bcc molybdenum, (110) surface, 6.7 Å slab | LDA | surface energy: 3.51 J/m2 [measured: Mo (bcc, Im-3m): mean surface energy 2.2 J/m²]
WCoSi (Pnma), (100) surface, 9.0 Å film | PBEsol | surface energy: 3.56 J/m2
rhombohedral Ni-Fe compound NiFe (R-3m, no. 166), (10-10) surface, 5.7 Å slab | PBEsol | surface energy: 2.70 J/m2
orthorhombic disilver sulfide (Cmcm, no. 63), (100) surface, 4.7 Å slab | PBEsol | surface energy: 0.32 J/m2
monoclinic Si<sub>2</sub>CGe (Cm, no. 8), (010) surface, 5.2 Å slab | MACE-MPA-0 (machine-learned potential) | surface energy: 1.11 J/m2
tetragonal cobalt nickel silicide CoNi<sub>2</sub>Si<sub>6</sub> (I4/mmm, no. 139), (100) surface, 5.7 Å slab | PBEsol | surface energy: 1.76 J/m2
Ga2NP (P3m1), (11-20) surface, 7.0 Å film | PBEsol | surface energy: 0.42 J/m2
monoclinic titanium tantalum silicide TiTaSi<sub>4</sub> (P2<sub>1</sub>/m, no. 11), (010) surface, 7.2 Å slab | PBE | surface energy: 1.40 J/m2
monoclinic copper aluminum indium oxide Cu<sub>3</sub>AlIn<sub>2</sub>O<sub>6</sub> (C2/m, no. 12), (010) surface, 9.5 Å slab | PBE (remark: doubtful: it includes the strain energy of another functional's geometry) | surface energy: 1.05 J/m2
rock-salt cadmium monoxide, (001) surface, 7.2 Å slab | PBE | surface energy: 0.55 J/m2 [measured: CdO (Fm-3m): mean surface energy 0.5 J/m² (rough surface enthalpy from heat of dissolution of powder, heat of solution calorimetry)]
alpha-cristobalite germanium(IV) oxide, (001) surface, 11.0 Å slab | PW91 (remark: doubtful: it includes the strain energy of another functional's geometry) | surface energy: 1.39 J/m2
D019 WIr3 (P63/mmc), (0001) surface, 8.8 Å film | r2SCAN | surface energy: 2.78 J/m2
tetragonal lanthanum lutetium nitride LaLuN<sub>2</sub> (P4/mmm, no. 123), (110) surface, 12.4 Å slab | LDA | surface energy: 0.62 J/m2
cubic gallium mononitride, (110) surface, 7.9 Å slab | MS2 (remark: doubtful: it includes the strain energy of another functional's geometry) | surface energy: 2.09 J/m2
rhombohedral elemental antimony, (10-11) surface, 10.8 Å slab | WC (remark: doubtful: it includes the strain energy of another functional's geometry) | surface energy: 0.46 J/m2
orthorhombic SnSSe (Imma, no. 74), (110) surface, 5.3 Å slab | PBE+D3(BJ) (remark: doubtful: it includes the strain energy of another functional's geometry) | surface energy: 0.48 J/m2
zinc-blende boron nitride, (110) surface, 6.4 Å slab | WC (remark: doubtful: it includes the strain energy of another functional's geometry) | surface energy: 3.17 J/m2
orthorhombic PdSeS (Pca2<sub>1</sub>, no. 29), (010) surface, 17.6 Å slab | PBE (remark: doubtful: it includes the strain energy of another functional's geometry) | surface energy: 0.45 J/m2
tetragonal zinc orthogermanate (I-42d, no. 122), (110) surface, 5.0 Å slab | rigid-ion Morse (force field) | surface energy: 1.51 J/m2
trigonal ordered AlP<sub>0.5</sub>As<sub>0.5</sub> (P3m1, no. 156), (11-20) surface, 5.9 Å slab | PBEsol (remark: doubtful: it includes the strain energy of another functional's geometry) | surface energy: 0.86 J/m2
orthorhombic trititanium pentaoxide (Cmcm, no. 63), (001) surface, 9.7 Å slab | PBE (remark: doubtful: it includes the strain energy of another functional's geometry) | surface energy: 0.94 J/m2
rhombohedral nickel monoaluminide (R-3m, no. 166), (11-20) surface, 5.4 Å slab | PET-OMat-S (machine-learned potential) | surface energy: 1.60 J/m2
rhombohedral Al<sub>2</sub>CS (R-3m, no. 166), (11-20) surface, 6.4 Å slab | PBE+D4 (remark: doubtful: it includes the strain energy of another functional's geometry) | surface energy: 1.87 J/m2
trigonal barium calcium sulfide BaCa<sub>2</sub>S<sub>3</sub> (P-3m1, no. 164), (11-20) surface, 4.1 Å slab | PBEsol | surface energy: 0.66 J/m2